{"compound": "Mg substituting for Ni at the Σ3 (112)[1-10] symmetric tilt grain boundary in CsCl-type NiAl", "system": "1.24 solute atoms per nm²", "method": "LAK + Landauer transport", "remark": "the same calculation in r2SCAN missed its lab check on pure metals' clean boundaries; may not be converged", "segregation-induced change in GB specific resistance [fΩ m²]": 0.040, "resistance-area product [fΩ m²]": 0.346, "⟨R⟩, average electron reflection probability [%]": 26.6, "area-normalized Landauer conductance [×10¹⁵ S/m²]": 0.7676}
{"compound": "Mo at the Σ7 (0001) twist grain boundary in hcp Ru", "system": "substituting for Ru, 0.75 solute atoms per nm²", "method": "PBEsol + Landauer transport", "remark": "the same calculation in r2SCAN missed its lab check on pure metals' clean boundaries; may not be converged", "segregation-induced change in GB specific resistance [fΩ m²]": 0.009, "resistance-area product [fΩ m²]": 0.634, "⟨R⟩, average electron reflection probability [%]": 51.5, "area-normalized Landauer conductance [×10¹⁵ S/m²]": 0.8124}
{"compound": "solute hydrogen at the asymmetric Σ75 (3 -4 0)/(2 -11 10) interface between two body-centred cubic tungsten grains misoriented by 52.2°", "system": "lowest arrangement found, 2.66 solute atoms per nm²", "method": "LAK + Landauer transport", "remark": "the same calculation in r2SCAN missed its lab check on pure metals' clean boundaries", "segregation-induced change in GB specific resistance [fΩ m²]": -0.001, "resistance-area product [fΩ m²]": 2.00, "⟨R⟩ for electrons impinging from the (3 -4 0) grain [%]": 58.8, "⟨R⟩ for electrons impinging from the (2 -11 10) grain [%]": 58.6, "area-normalized Landauer conductance [×10¹⁵ S/m²]": 0.2928}
{"compound": "Si at the Σ3 (111)[1-10] symmetric tilt grain boundary in bcc Mo", "system": "substituting for Mo, 1.45 solute atoms per nm²", "method": "PBEsol + Landauer transport", "remark": "the same calculation in r2SCAN missed its lab check on pure metals' clean boundaries", "segregation-induced change in GB specific resistance [fΩ m²]": 0.093, "resistance-area product [fΩ m²]": 0.862, "⟨R⟩, average electron reflection probability [%]": 52.0, "area-normalized Landauer conductance [×10¹⁵ S/m²]": 0.6024}
{"compound": "interstitial C at the Σ9 (221)[1-10] symmetric tilt grain boundary in fluorite CoSi2", "system": "0.79 solute atoms per nm²", "method": "r2SCAN + Landauer transport", "remark": "this method missed its lab check on pure metals' clean boundaries; may not be converged", "segregation-induced change in GB specific resistance [fΩ m²]": -0.16, "resistance-area product [fΩ m²]": 1.82, "⟨R⟩, average electron reflection probability [%]": 59.7, "area-normalized Landauer conductance [×10¹⁵ S/m²]": 0.3275}
{"compound": "cobalt substituted on the Cu sublattice at the symmetric (101)[010] tilt grain boundary in θ-CuAl2", "system": "4.34 solute atoms per nm²", "method": "PBEsol + Landauer transport", "remark": "the same calculation in r2SCAN missed its lab check on pure metals' clean boundaries; a lower structure of the clean boundary exists; may not be converged", "segregation-induced change in GB specific resistance [fΩ m²]": 0.273, "resistance-area product [fΩ m²]": 0.910, "⟨R⟩, average electron reflection probability [%]": 47.9, "area-normalized Landauer conductance [×10¹⁵ S/m²]": 0.5267}
{"compound": "interstitial C at the Σ75 (3 -4 0)/(2 -11 10) 52.2° asymmetric grain boundary in CsCl-type RuAl", "system": "site ranked 113 of 125 from the most stable by a learned potential, 0.75 solute atoms per nm²", "method": "PBEsol + Landauer transport", "remark": "the same calculation in r2SCAN missed its lab check on pure metals' clean boundaries", "segregation-induced change in GB specific resistance [fΩ m²]": 0.214, "resistance-area product [fΩ m²]": 1.49, "⟨R⟩ for electrons impinging from the (3 -4 0) grain [%]": 67.0, "⟨R⟩ for electrons impinging from the (2 -11 10) grain [%]": 67.1, "area-normalized Landauer conductance [×10¹⁵ S/m²]": 0.4493}
{"compound": "Ag at the Σ19 (331)[1-10] symmetric tilt grain boundary in fcc Cu", "system": "substituting for Cu, 0.9 solute atoms per nm²", "method": "r2SCAN + Landauer transport", "remark": "this method missed its lab check on pure metals' clean boundaries; may not be converged", "segregation-induced change in GB specific resistance [fΩ m²]": 0.015, "resistance-area product [fΩ m²]": 0.270, "⟨R⟩, average electron reflection probability [%]": 23.8, "area-normalized Landauer conductance [×10¹⁵ S/m²]": 0.8812}
{"compound": "N solutes at the asymmetric Σ75 52.2° (3 -4 0)/(2 -11 10) interface in fcc Ir", "system": "lowest arrangement found, 3.61 solute atoms per nm²", "method": "LAK + Landauer transport", "remark": "the same calculation in r2SCAN missed its lab check on pure metals' clean boundaries; the solute changed the boundary's structure", "segregation-induced change in GB specific resistance [fΩ m²]": 0.139, "resistance-area product [fΩ m²]": 0.754, "⟨R⟩ for electrons impinging from the (3 -4 0) grain [%]": 60.3, "⟨R⟩ for electrons impinging from the (2 -11 10) grain [%]": 59.7, "area-normalized Landauer conductance [×10¹⁵ S/m²]": 0.7955}
{"compound": "aluminum-containing Σ = 3 (111)[1-10] symmetrical tilt (coherent twin) boundary in face-centred cubic Rh", "system": "substituting for Rh, 3.2 solute atoms per nm²", "method": "LAK + Landauer transport", "remark": "the same calculation in r2SCAN missed its lab check on pure metals' clean boundaries; may not be converged", "segregation-induced change in GB specific resistance [fΩ m²]": 0.231, "resistance-area product [fΩ m²]": 0.298, "⟨R⟩, average electron reflection probability [%]": 40.0, "area-normalized Landauer conductance [×10¹⁵ S/m²]": 1.342}
{"compound": "S-on-Si substitutional defect at a C11b MoSi2 (112)/[1-10] symmetric tilt boundary", "system": "2.44 solute atoms per nm²", "method": "PBEsol + Landauer transport", "remark": "the same calculation in r2SCAN missed its lab check on pure metals' clean boundaries; the functionals differ widely on the added resistance; may not be converged; sensitive to the cell, as the crystal has few channels", "segregation-induced change in GB specific resistance [fΩ m²]": -1.3, "resistance-area product [fΩ m²]": 12.4, "⟨R⟩, average electron reflection probability [%]": 64.2, "area-normalized Landauer conductance [×10¹⁵ S/m²]": 0.05167}
{"compound": "Ti substituting for Si at the (113) twin boundary in C54 TiSi2", "system": "2.79 solute atoms per nm², with a the shortest axis and c the longest", "method": "r2SCAN + Landauer transport", "remark": "this method missed its lab check on pure metals' clean boundaries; may not be converged", "segregation-induced change in GB specific resistance [fΩ m²]": 0.19, "resistance-area product [fΩ m²]": 1.86, "⟨R⟩, average electron reflection probability [%]": 52.8, "area-normalized Landauer conductance [×10¹⁵ S/m²]": 0.2834}
{"compound": "Si substituting for Ni at the (110) twin boundary in MnP-type NiSi", "system": "1.47 solute atoms per nm²", "method": "PBEsol + Landauer transport", "remark": "the same calculation in r2SCAN missed its lab check on pure metals' clean boundaries; may not be converged", "segregation-induced change in GB specific resistance [fΩ m²]": 0.020, "resistance-area product [fΩ m²]": 1.17, "⟨R⟩, average electron reflection probability [%]": 41.9, "area-normalized Landauer conductance [×10¹⁵ S/m²]": 0.3583}